ClF3 adsorbed on a free monolayer of MoS2, coverage 0.72 per nm², intact by ωB97M-V//r2SCAN+rVV10 (remark: not checked against measurements) -> adsorption energy (negative if bound) -0.21 eV
isolated H⁰–Cu⁰ atom pair, lowest-energy state found, zero impact parameter, as a function of c.m. collision energy by scalar-relativistic CCSD(T) (remark: not checked against measurements) -> distance of closest approach (at 1 eV) 0.981 Å, distance of closest approach (at 3 eV) 0.912 Å, distance of closest approach (at 10 eV) 0.771 Å, distance of closest approach (at 30 eV) 0.600 Å, distance of closest approach (at 100 eV) 0.418 Å, distance of closest approach (at 300 eV) 0.2812 Å
4H-SiC (space group P63mc), Cl on C's site next to a vacancy of C, 4H polytype, charge +2, spin 1/2, on the quasi-cubic site of C and the quasi-cubic site of C, about C1 symmetry, nucleus: Cl with 3 Si at 2.23 to 2.29 Å, part of the defect, 3.59 Å from the atom with the most spin by PBEsol on HSE06 geometries -> quadrupole coupling eQVzz/h of ³⁵Cl 21.0 MHz, net spin on the atom (in its Voronoi cell) 0.000 electrons
HfO2/SiO2 (IL)/Si(001), Si atom (bonded to 4 O at 1.60 to 1.64 Å; 2.9 Å into the amorphous SiO2 from the Si/SiO2 interface at the channel's upper face) in a stack by PBEsol ΔSCF on HSE06 geometries (remark: atoms' shifts narrowly missed their lab check; one small model of the interface; the frozen core made Si's shifts 12% too large in test molecules; includes this model's interface dipole) -> core-level Si 2p binding-energy shift (relative to the mean line inside the Si) 3.68 eV, initial-state part of the Si 2p shift (relative to the mean line inside the Si) 1.69 eV, final-state (screening) part of the Si 2p shift (relative to the mean line inside the Si) 1.99 eV
α-cristobalite SiO2(101) with 4.9 Q³ silanols per nm², reaction O-H* + MoOCl4 → O-MoOCl3* + HCl, 1.63 nm² supercell by ωB97M-V//r2SCAN+rVV10 (remark: not checked against measurements) -> reaction energy (from the separated reactants to the adsorbed products) -0.73 eV, reaction energy (from the separated reactants to the separated products) -0.29 eV, desorption energy of the gaseous product 0.44 eV
gas-phase protolysis Ir(EtCp)(cod) + HCOOH → Ir(HCOO)(cod) + EtCpH, EtCpH: 1-ethylcyclopentadiene, cod: 1,5-cyclooctadiene by PBE0-D3(BJ)//ωB97X-D3(BJ) (remark: the same calculation in ωB97M-V missed its lab check on activation energies; the saddle lies below the separated products) -> activation enthalpy at 298 K (from separated reactants, singlet path) 91.8 kJ/mol
aqueous conversion of [In(NH3)2(OH)(H2O)3]²⁺ (distorted octahedral, singlet) to [In(NH3)2(OH)(H2O)2]²⁺ (trigonal bipyramidal, singlet), atom balance closed with H2O(liq) by r2SCAN-D4/SMD//B3LYP-D4 with no outer waters (remark: not checked against measurements) -> standard Gibbs energy change at 25 °C 13.6 kJ/mol
isolated N⁰–Kr⁰ atom pair, lowest-energy state found, zero impact parameter, as a function of c.m. collision energy by scalar-relativistic ωB97M-V (remark: not checked against measurements) -> distance of closest approach (at 1 eV) 2.234 Å, distance of closest approach (at 3 eV) 1.747 Å, distance of closest approach (at 10 eV) 1.324 Å, distance of closest approach (at 30 eV) 1.084 Å, distance of closest approach (at 100 eV) 0.842 Å, distance of closest approach (at 300 eV) 0.616 Å